Computed values

[ωB97M-V/SMD//B3LYP-D4] reaction in which Br2 in water oxidizes the gallium–antimony bond of the GaSb model cluster Ga(OH)2(H2O)-SbH2, 3 further explicit waters, etchant at 1 mol/L (remark: this method missed its lab check; includes the metal's uptake of water; the metal may hold too few waters): Gibbs free energy of the reactant complex relative to the separated reactants at 25 °C = 33.1 kJ mol⁻¹, ΔG of the product complex vs. separated reactants (25 °C) = -260.5 kJ mol⁻¹
[ωB97M-V/C-PCM//B3LYP-D4] the aqueous cleavage of the Ge-Cl bond of Ge(OH)3-Cl by H3PO4, 3 further explicit waters, etchant at 1 mol/L, associative path (remark: this method missed its lab check): Gibbs free energy of the reactant complex relative to the separated reactants at 25 °C = 9.2 kJ mol⁻¹, Gibbs energy of activation Δ‡G for TS1 measured from the isolated reactants (formation of the Ge-O bond, 25 °C) = 13.6 kJ mol⁻¹, relative Gibbs energy of intermediate 1 (adduct, 25 °C, separated reactants = 0) = -0.1 kJ mol⁻¹, Gibbs free energy of the second transition state (H transfer) relative to the separated reactants at 25 °C = 26.7 kJ mol⁻¹, Gibbs energy ΔG of the 2nd intermediate (addition complex) relative to the infinitely separated reactants at 25 °C = 11.3 kJ mol⁻¹, relative Gibbs energy of TS3 (Ge-Cl scission and H transfer, 25 °C, separated reactants = 0) = 19.8 kJ mol⁻¹
[r2SCAN-D4/SMD//B3LYP-D4] aqueous-phase scission of the silicon–oxygen bond in Si(OH)3-OSiH3 (a molecular model for SiO2) by the HF2⁻ ion, 1 further explicit water, etchant at 1 mol/L, associative path (remark: this method missed its lab check; with so few waters the separated reactants lie too high, so the etchant seems too reactive): Gibbs free energy of the reactant complex relative to the separated reactants at 25 °C = -2.2 kJ mol⁻¹, Gibbs energy of activation Δ‡G for TS1 measured from the isolated reactants (formation of the Si-F bond, 25 °C) = 35.3 kJ mol⁻¹, G_rel of the intermediate (adduct, 25 °C, separated reactants as reference) = 17.2 kJ mol⁻¹, ΔG_TS2 (Si-O breaking + H transfer, T = 25 °C, relative to the free reactants) = 33.9 kJ mol⁻¹, ΔG of the product complex vs. separated reactants (25 °C) = -1.8 kJ mol⁻¹
[ωB97M-V/C-PCM//B3LYP-D4] aqueous cleavage of the Si-H bond of Si-H on the dimer of a nine-atom cage cut from Si(100) and capped with H (a cluster model of silicon) by F⁻, associative pathway, 3 additional explicit waters, etchant concentration 1 mol/L (remark: this method missed its lab check): Gibbs free energy of the reactant complex relative to the separated reactants at 25 °C = 38.9 kJ mol⁻¹, G_rel of the 1st TS (Si–O formation with 2-fold H transfer, 25 °C, separated reactants as reference) = 95.9 kJ mol⁻¹, relative Gibbs energy of intermediate 1 (adduct, 25 °C, separated reactants = 0) = 88.3 kJ mol⁻¹, Gibbs energy of the second transition state relative to the separated reactants (Si-F forms, Si-O breaks and 3 H transfers, 25 °C) = 141.9 kJ/mol, Gibbs energy ΔG of the 2nd intermediate (addition complex) relative to the infinitely separated reactants at 25 °C = 44.2 kJ mol⁻¹, Gibbs energy of the third transition state relative to the separated reactants (Si-H breaks and H transfer, 25 °C) = 136.9 kJ/mol
[ωB97M-V/C-PCM//B3LYP-D4] Nb-N bond breaking by aqueous HCl etchant on surface-oxidized Nb nitride (surface cluster model NbO(OH)2-NHNbO(OH)2), 1 M pre-complexed etchant, +3 explicit H2O, new metal-ligand bond forms first (remark: this method missed its lab check; includes the metal's uptake of water; the metal may hold too few waters; forms with a further bridge, which can be much lower, were left out): Gibbs free energy of the reactant complex relative to the separated reactants at 25 °C = -98.2 kJ mol⁻¹, Gibbs energy of activation Δ‡G for TS1 measured from the isolated reactants (formation of the Nb-Cl bond, 25 °C) = -80.2 kJ mol⁻¹, relative free energy of the pre-cleavage intermediate carrying a new non-aqua ligand on the metal (25 °C, sum of isolated reactants set to zero) = -106.1 kJ mol⁻¹, ΔG of the product complex vs. separated reactants (25 °C) = -139.0 kJ mol⁻¹
[PBE0-D3(BJ)/SMD//B3LYP-D4] aqueous cleavage of the Sn-O bond of Sn(OH)3-OIn(OH)2(H2O) (a cluster model of an oxide of In, Ga, Zn or Sn, such as IGZO or ITO) by HF2⁻, with 3 extra explicit water molecules and 1 M etchant, route where the new group first attaches to the metal (remark: this method missed its lab check; includes the metal's uptake of water; the metal may hold too few waters; forms with a further bridge, which can be much lower, were left out): Gibbs free energy of the reactant complex relative to the separated reactants at 25 °C = -59.1 kJ mol⁻¹, Gibbs energy of activation for TS1 measured from the separated reactants (Sn-F formation and H transfer, 25 °C) = -47.6 kJ mol⁻¹, Gibbs free energy of the first intermediate (bond intact, new non-water ligand on the metal) relative to the separated reactants at 25 °C = -93.8 kJ mol⁻¹, ΔG of TS2 vs. separated reactants (Sn–F formation, 25 °C) = -53.9 kJ mol⁻¹, Gibbs free energy of the second intermediate (bond intact, new non-water ligand on the metal) relative to the separated reactants at 25 °C = -112.7 kJ mol⁻¹, free energy at 25 °C of the third activated complex (cleavage of the Sn-O bond) with the separated reactants taken as zero = -60.2 kJ mol⁻¹
[ωB97M-V/C-PCM//B3LYP-D4] aqueous oxidation of the Si-As bond of Si(OH)3-AsH2 (a cluster model of arsenic-doped silicon) by HO2⁻, multistep oxidation in 1 M etchant with 3 extra explicit solvent waters (remark: this method missed its lab check): Gibbs free energy of the reactant complex relative to the separated reactants at 25 °C = -25.1 kJ mol⁻¹, Gibbs energy of activation Δ‡G for TS1 measured from the isolated reactants (formation of the Si-O bond, 25 °C) = 16.2 kJ mol⁻¹, G_rel of the intermediate (adduct, 25 °C, separated reactants as reference) = -8.9 kJ mol⁻¹, relative free energy ΔG of transition state 2 (H transfer accompanying As–O formation and rupture of Si–As and O–O) at 25 °C with the separated reactants taken as zero = 10.4 kJ mol⁻¹, ΔG of the product complex vs. separated reactants (25 °C) = -398.8 kJ mol⁻¹
[DLPNO-CCSD(T)/CBS//B3LYP-D4 plus ωB97M-V/SMD solvation] Si–F bond scission by OH⁻(aq) in the Si(SiH3)3–F cluster representing a halogen-etched Si surface, 1 further explicit water, etchant at 1 mol/L, associative path (remark: this method missed its lab check; with so few waters the separated reactants lie too high, so the etchant seems too reactive): Gibbs free energy of the reactant complex relative to the separated reactants at 25 °C = 27.8 kJ mol⁻¹, G_rel of the intermediate (adduct, 25 °C, separated reactants as reference) = -32.3 kJ mol⁻¹, ΔG(isolated reactants → transition state 2) for cleavage of the Si–F bond at 25 °C = -29.3 kJ mol⁻¹, ΔG of the product complex vs. separated reactants (25 °C) = -49.7 kJ mol⁻¹
[DLPNO-CCSD(T)/CBS//B3LYP-D4 plus ωB97M-V/SMD solvation] Al–N bond cleavage in Al(OH)2(H2O)-NHAl(OH)2(H2O) (a cluster model of AlN) by HF in aqueous solution, with 3 extra explicit water molecules and 1 M etchant, route where the new group first attaches to the metal (remark: this method missed its lab check; includes the metal's uptake of water; the metal may hold too few waters; forms with a further bridge, which can be much lower, were left out): Gibbs free energy of the reactant complex relative to the separated reactants at 25 °C = 1.4 kJ mol⁻¹, Gibbs energy of activation for TS1 measured from the separated reactants (Al-F formation and H transfer, 25 °C) = 20.0 kJ mol⁻¹, relative free energy of the pre-cleavage intermediate carrying a new non-aqua ligand on the metal (25 °C, sum of isolated reactants set to zero) = -41.8 kJ mol⁻¹, ΔG(isolated reactants → transition state 2) for cleavage of the Al–N bond at 25 °C = 5.2 kJ mol⁻¹, ΔG of the product complex vs. separated reactants (25 °C) = -80.3 kJ mol⁻¹
[ωB97M-V/SMD//B3LYP-D4] hydrolytic cleavage of the silicon–carbon bond in Si(CH2SiH3)F2-CH2SiH3 (a molecular model for SiC or SiCO) by H3O⁺ in aqueous acid, 3 additional explicit water molecules, 1 M etchant, direct pathway without adduct formation (remark: this method missed its lab check; probably too high, as the hydronium must stay beside the bond): Gibbs free energy of the reactant complex relative to the separated reactants at 25 °C = 36.9 kJ mol⁻¹, G(TS1) − G(separated reactants) for H transfer at 25 °C = 189.7 kJ mol⁻¹, free energy of the intermediate before bond cleavage with respect to the isolated reactants at 25 °C = 185.7 kJ mol⁻¹, Gibbs energy of the second transition state relative to the separated reactants (Si-O forms, Si-C breaks and H transfer, 25 °C) = 191.6 kJ/mol, ΔG of the product complex vs. separated reactants (25 °C) = -36.5 kJ mol⁻¹
[ωB97M-V/SMD//B3LYP-D4] Ge-Ge bond oxidation by HO2⁻ in water (Ge cluster model GeH2(GeH3)-GeH3), concerted oxidation with 3 additional explicit waters, etchant concentration 1 mol L⁻¹ (remark: this method missed its lab check): Gibbs free energy of the reactant complex relative to the separated reactants at 25 °C = 17.2 kJ mol⁻¹, ΔG of the product complex vs. separated reactants (25 °C) = -317.8 kJ mol⁻¹
[LC-ωPBE-D3(BJ)/SMD//B3LYP-D4] the aqueous cleavage of the Y-O bond of YCl2(H2O)-OY(OH)2(H2O) (a cluster model of Y2O3) by H2O2 (keeping its O-O bond), 3 further explicit waters, etchant at 1 mol/L, a path on which the metal first binds the new group (remark: this method missed its lab check; includes the metal's uptake of water; the metal may hold too few waters; forms with a further bridge, which can be much lower, were left out): Gibbs free energy of the reactant complex relative to the separated reactants at 25 °C = -80.1 kJ mol⁻¹, Gibbs energy of activation Δ‡G for TS1 measured from the isolated reactants (formation of the Y-O bond, 25 °C) = -50.2 kJ mol⁻¹, Gibbs free energy of the first intermediate (bond intact, new non-water ligand on the metal) relative to the separated reactants at 25 °C = -77.0 kJ mol⁻¹, Gibbs free energy of the second intermediate (bond intact, new non-water ligand on the metal) relative to the separated reactants at 25 °C = -86.0 kJ mol⁻¹, ΔG(TS3, 2 H transfers) vs. separated reactants at 25 °C = -55.0 kJ mol⁻¹, G_rel of intermediate 3 (bond intact, new non-H2O ligand on metal, zero at separated reactants, 25 °C) = -54.6 kJ mol⁻¹